Calculated properties

compound & space group & system & method & result \\
\hline
AgIn2GaF6 & P-3m1, #164 & - & r2SCAN & lowest zone-center optical phonon frequency (negative if imaginary) -28.86 cm⁻¹; direction-averaged optical dielectric constant 3.189; long-wavelength refractive index n_∞ averaged over polarisation directions 1.786; n_e − n_o -0.062 \\
Lu4PAsBi2 & P2/m, #10 & - & r2SCAN & lowest zone-center optical phonon frequency (negative if imaginary) 57.64 cm⁻¹ \\
Rb2SeSO5 & P1, #1 & - & HSE06 & lowest zone-center optical phonon frequency (negative if imaginary) 47.86 cm⁻¹ \\
ZnIn2SnN4 & I-4, #82 & on the lattice of ZnGa2SnN4 & PBEsol & lowest zone-center optical phonon frequency (negative if imaginary) 102.0 cm⁻¹ \\
GaB4P4Sb & Imm2, #44 & - & HSE06 & lowest zone-center optical phonon frequency (negative if imaginary) 103.2 cm⁻¹ \\
CsKCdO2 & C2/m, #12 & - & PBEsol & lowest zone-center optical phonon frequency (negative if imaginary) 34.89 cm⁻¹ \\
wurtzite CdSe & P63mc & -2% biaxial strain in the (10-10) plane & HSEsol & lowest zone-center optical phonon frequency (negative if imaginary) 32.67 cm⁻¹ \\
SrMnCoP2 & I-4m2, #119 & - & r2SCAN & lowest zone-center optical phonon frequency (negative if imaginary) 116.5 cm⁻¹ \\